First-principles data

According to DFT-PBEsol, B2 YRh in Pm-3m (remark: without LO-TO splitting) has a highest optical phonon frequency at Γ of 146 cm^-1.
At the HSE06@PBE level, antimony selenide (Sb2Se3) in Pnma (+1.5% [010] uniaxial strain) shows a calculated lowest direct band-gap energy E_dir of 1.226 eV. As measured, unstrained Sb2Se3 (orthorhombic, Pnma) has a smallest direct gap of 1.17 eV (298 K).